Computed values

SrAg2Se2 (P-3m1) by GW (G0W0 from r2SCAN) => Z(VBM) 0.77, quasiparticle residue at the bottom of the conduction band 0.80
ScNbNi2Sn2 (R3m) by GW (G0W0 from r2SCAN) => Z(VBM) 0.73, quasiparticle residue at the bottom of the conduction band 0.71
CaFe2O4-type CaCo2O4 by GW (G0W0 from r2SCAN) => Z(VBM) 0.66, quasiparticle residue at the bottom of the conduction band 0.67
Na3PaF8 (I4/mmm) by GW (G0W0 from r2SCAN) => Z(VBM) 0.78, quasiparticle residue at the bottom of the conduction band 0.76
AgSbS (Pnma) by GW (G0W0 from HSE06) => Z(VBM) 0.77, quasiparticle residue at the bottom of the conduction band 0.79
AgCd2AlO4 (I-42m) by GW (G0W0 from HSE06) => Z(VBM) 0.78, quasiparticle residue at the bottom of the conduction band 0.84
Ti2NiRuSb2 (I-42d) by GW (G0W0 from r2SCAN) => Z(VBM) 0.72, quasiparticle residue at the bottom of the conduction band 0.70
Ba2CuO2Br (R-3m) by GW (G0W0 from r2SCAN) => Z(VBM) 0.69, quasiparticle residue at the bottom of the conduction band 0.81
GeSi7O16 (P3_121) by GW (G0W0 from r2SCAN) => Z(VBM) 0.82, quasiparticle residue at the bottom of the conduction band 0.87, calculated band gap in the presence of spin-orbit coupling 9.26 eV
Cu2CdO4 (I41/a) by GW (G0W0 from r2SCAN) => Z(VBM) 0.67, quasiparticle residue at the bottom of the conduction band 0.67
chalcostibite CuSbS2 (Pnma) by GW (G0W0 from r2SCAN) => Z(VBM) 0.70, quasiparticle residue at the bottom of the conduction band 0.78
AgCu2PSe4 (I-42m) by GW (G0W0 from r2SCAN) => Z(VBM) 0.70, quasiparticle residue at the bottom of the conduction band 0.75
AgAsSe2 (R-3m) by GW (G0W0 from HSE06) => Z(VBM) 0.78, quasiparticle residue at the bottom of the conduction band 0.79
Ag2ZnGeSe4 (I-4) by GW (G0W0 from r2SCAN) => Z(VBM) 0.75, quasiparticle residue at the bottom of the conduction band 0.78
Ag2HgGeSe3S (Cm) by GW (G0W0 from HSE06) => Z(VBM) 0.77, quasiparticle residue at the bottom of the conduction band 0.79
full-Heusler Fe2VAl by GW (G0W0 from HSE06) => Z(VBM) 0.72, quasiparticle residue at the bottom of the conduction band 0.73
Ag2HgSnSe2S2 (C2) by GW (G0W0 from HSE06) => Z(VBM) 0.75, quasiparticle residue at the bottom of the conduction band 0.78
MgV2O6 (C2/c) by GW (G0W0 from r2SCAN) => Z(VBM) 0.73, quasiparticle residue at the bottom of the conduction band 0.74
Sr3CaTi4O12 (C2) by GW (G0W0 from r2SCAN) => Z(VBM) 0.74, quasiparticle residue at the bottom of the conduction band 0.75, calculated band gap in the presence of spin-orbit coupling 3.90 eV
LaBN2 (P-1) by GW (G0W0 from r2SCAN) => Z(VBM) 0.77, quasiparticle residue at the bottom of the conduction band 0.80
ThNCl (P4/nmm) by GW (G0W0 from r2SCAN) => Z(VBM) 0.78, quasiparticle residue at the bottom of the conduction band 0.81
Cu2MgSiS4 (Pmn21) by GW (G0W0 from r2SCAN) => Z(VBM) 0.72, quasiparticle residue at the bottom of the conduction band 0.80
Cu2HgGeTe2Se2 (C2) by GW (G0W0 from HSE06) => Z(VBM) 0.72, quasiparticle residue at the bottom of the conduction band 0.75
CdGeN2 (I-42d) by GW (G0W0 from r2SCAN) => Z(VBM) 0.77, quasiparticle residue at the bottom of the conduction band 0.81